Computed values

Formula & Space group & System & Functional & Remark & Defect formation energy [eV] \\
\hline
PbSi3C3Sn & - & neutral Si_{C} center (site 2 of 3) in a sheet, 32-atom simulation cell, with respect to the elemental phases & PBE & doubtful: it includes the strain energy of another functional's geometry & 2.71 \\
ordered Hf0.8Zr0.2C & R-3m, #166 & neutral V_{C} center (site 1 of 3), 30-atom simulation cell, with respect to the elemental phases & PBE & - & 0.98 \\
ordered MgS0.5Se0.5 & R3m, #160 & neutral V_{Mg} center (next to 3 S and 1 Se), 32-atom simulation cell, with respect to the elemental phases & PBE & - & 5.58 \\
Zn2SiO4 & I-42d, #122 & neutral V_{Zn} center, 28-atom simulation cell, with respect to the elemental phases & r2SCAN & - & 7.16 \\
CdO & Imm2 & neutral Cd vacancy, under -1% of biaxial strain in the (110) plane, 32-atom cell, O-rich & PBEsol & - & 3.05 \\
ordered Mg0.75Zn0.25O & P4/mmm, #123 & neutral H_{i} center, in-plane strain: +1.6% biaxial, plane: (001), cell size: 32 atoms, μ_i = μ_i(pure element) & MACE-MPA-0+D3(BJ) (machine-learned potential) & - & 2.16 \\
Cd4Hg2STe5 & P3m1, #156 & neutral Hg_{Te} center (site 4 of 5), 36-atom simulation cell, with respect to the elemental phases & MACE-MPA-0 (machine-learned potential) & - & 1.91 \\
wurtzite GaAs & P63mc & neutral Li interstitial, 36-atom cell, Ga-rich & LDA & - & 0.11 \\
HfZr2CN2 & P3m1, #156 & neutral V_{Hf} center, 24-atom simulation cell, with respect to the elemental phases & PBEsol & - & 5.76 \\
ordered GaSb0.75P0.25 & P-43m, #215 & neutral V_{Sb} center, 32-atom simulation cell, with respect to the elemental phases & PET-OMAD-S (machine-learned potential) & - & 2.42 \\
wolframite-type InTaO4 & - & neutral Cu_{i} center, 24-atom simulation cell, with respect to the elemental phases & MACE-MPA-0+D3(BJ) (machine-learned potential) & - & 3.11 \\
HfZrS3Te & P3m1, #156 & neutral V_{Zr} center, 24-atom simulation cell, with respect to the elemental phases & PBE+D3(BJ) & - & 4.87 \\
Mo2AlC MAX phase & - & neutral N_{i} center, 32-atom simulation cell, with respect to the elemental phases & WC & doubtful: it includes the strain energy of another functional's geometry & -1.46 \\
Ge7C & P-3m1, #164 & neutral Ge_{i} center, 48-atom simulation cell, Ge-rich chemical potentials & TPSS & doubtful: it includes the strain energy of another functional's geometry & -0.27 \\
PbGeO3 & R3c, #161 & neutral V_{Ge} center, 30-atom simulation cell, with respect to the elemental phases & LDA & doubtful: it includes the strain energy of another functional's geometry & 5.54 \\
In3P2As & Pmm2, #25 & neutral As_{i} center, 24-atom simulation cell, with respect to the elemental phases & PET-OMat-S (machine-learned potential) & - & 2.63 \\